(111)-oriented CoSi₂ with a bare surface ending in the atomic planes Si, Co, Si, surface Co atom (bonded to 7 Si, and to Cl of the adsorbate; 0.5 Å below the adsorbate-free surface's top heavy atom) beside reacted BCl3 (split into BCl2 (on Co and Si) and Cl (on Co and Si)), θ = 0.91 nm⁻²; RPBE ΔSCF on r2SCAN+rVV10 geometries (remark: its lab check passed, but had no case like this; other products may be lower); Co 2p3/2 chemical shift referenced to the substrate's own Co 2p3/2 line -0.32 eV
bare Co(0001) slab, surface Co atom (bonded to 9 Co, and to N and 3 Si of the adsorbate; level with the adsorbate-free surface's top heavy atom) beside reacted trisilylamine (split into H8NSi3 (on Co) and H (on Co)), θ = 1.19 nm⁻²; RPBE ΔSCF on r2SCAN+rVV10 geometries (remark: its lab check passed, but had no case like this; other products may be lower; about the mean of a spin-split line); Co 2p3/2 chemical shift referenced to the substrate's own Co 2p3/2 line -0.01 eV
amorphous SiO2 with 4.1 OH per nm², Co atom (in a molecule with no bond to the surface; bonded to 7 C) of intact adsorbed CoCp(CO)2, coverage 0.69 per nm²; r2SCAN ΔSCF on r2SCAN+rVV10 geometries (remark: not checked against measurements; one small patch, and a learned potential made the glass; the surface is metastable, as it has a lower form; less sure for a transition metal in a compound); core-level Co 2p3/2 binding-energy shift (relative to Co bonded to 7 C in gaseous CoCp(CO)2) -0.19 eV; initial-state part of the Co 2p3/2 shift (relative to Co bonded to 7 C in gaseous CoCp(CO)2) 0.55 eV; final-state (screening) part of the Co 2p3/2 shift (relative to Co bonded to 7 C in gaseous CoCp(CO)2) -0.74 eV
Mo(110), with half a layer of O in threefold hollows (2×1), Co atom (bonded to 7 C) of intact adsorbed CoCp(CO)2, coverage 0.89 per nm²; r2SCAN ΔSCF on r2SCAN+rVV10 geometries (remark: not checked against measurements; less sure for a transition metal in a compound); core-level Co 2p3/2 binding-energy shift (relative to Co bonded to 7 C in gaseous CoCp(CO)2, after adding the adsorbate-free surface's work function) -2.14 eV; initial-state part of the Co 2p3/2 shift (relative to Co bonded to 7 C in gaseous CoCp(CO)2, after adding the adsorbate-free surface's work function) 1.09 eV; final-state (screening) part of the Co 2p3/2 shift (relative to Co bonded to 7 C in gaseous CoCp(CO)2, after adding the adsorbate-free surface's work function) -3.23 eV
Ir(111), with a quarter layer of O in fcc hollows (2×2), Co atom (in C6H5CoO; bonded to 6 C, and to 2 Ir of the surface) of reacted CoCp(CO)2 (split into C6H5CoO (on Ir) and CO (on Ir)), coverage 0.98 per nm²; r2SCAN ΔSCF on r2SCAN+rVV10 geometries (remark: not checked against measurements; other products may be lower; less sure for a transition metal in a compound); core-level Co 2p3/2 binding-energy shift (relative to Co bonded to 7 C in gaseous CoCp(CO)2, after adding the adsorbate-free surface's work function) -1.87 eV; initial-state part of the Co 2p3/2 shift (relative to Co bonded to 7 C in gaseous CoCp(CO)2, after adding the adsorbate-free surface's work function) 1.36 eV; final-state (screening) part of the Co 2p3/2 shift (relative to Co bonded to 7 C in gaseous CoCp(CO)2, after adding the adsorbate-free surface's work function) -3.23 eV
bare Cu(111) slab, Co atom (bonded to 7 C, and to Cu of the surface) of intact adsorbed CoCp(CO)2, θ = 1.14 nm⁻²; PBEsol ΔSCF on r2SCAN+rVV10 geometries (remark: not checked against measurements; less sure for a transition metal in a compound); core-level Co 2p3/2 binding-energy shift (relative to Co bonded to 7 C in gaseous CoCp(CO)2, after adding the adsorbate-free surface's work function) -2.34 eV